Computed values

| Formula | System | Method | Result |
|---|---|---|---|
| otherwise clean Si(111)-2×2 with adatoms | reaction Br* + H* → HBr(g) (recombinative desorption) at an adatom and the nearest rest atom (Ge-Br and Ge-H), calculated in a cell of 1.54 square nanometers | r2SCAN+rVV10 | outward dipole of the supercell after the reaction and removal of any gaseous by-product, minus that of the pre-reaction surface 0.25 e Å |
| Si(110), with one H on each top Si atom | etch step F2(g) → F (on the site's neighbour Si) + F (on the site's own Si), with the surface's Si-Si (the named bond) parted (the first reaction of F2 near the Si-Si chain bond of (*Si)(*SiH)2SiH), 1.25 nm² cell | r2SCAN+rVV10 | shift in the cell's outward dipole moment in the adsorbed-product state, referenced to the surface before the step -0.11 e Å |